Q: What does PBEsol give for InGaAlSb3 in P3m1, #156?
A: The c44 is 22.80 GPa, the ν_VRH is 0.279, the estimated Vickers hardness (empirical correlation) is 3.790 GPa, the longitudinal acoustic velocity (polycrystalline average) is 3.976 km s⁻¹, the S-wave velocity of the polycrystalline material is 2.201 km s⁻¹ and the Debye temperature from elastic wave velocities is 232.9 K.

Q: What does HSE06@PBE give for Mg2CdZnO4 in P4/mmm, #123 (under uniaxial strain of +1% in the [110] direction)?
A: The computed direct band gap is 3.502 eV.